DFT results

Task: estimate the r²SCAN result for triclinic Cu$_{2}$MgSi$_{4}$O$_{12}$ (P$\bar{1}$, #2).
Answer: shear modulus of elasticity 58.6 GPa, Young modulus 146 GPa, negative ratio of transverse to axial strain 0.24, ρ$_{calc}$ 3.65 g/cm3, bulk modulus −V(∂P/∂V) 79.6 GPa and universal elastic anisotropy (A$_{U}$) 2.4

Q: What does r²SCAN give for Zr2IrGa3 (Cm)?
A: The shear modulus of elasticity is 58.8 GPa, the Young modulus is 155 GPa, the negative ratio of transverse to axial strain is 0.32, the ρ$_{calc}$ is 9.30 g/cm3, the bulk modulus −V(∂P/∂V) is 140 GPa and the universal elastic anisotropy (A$_{U}$) is 0.29.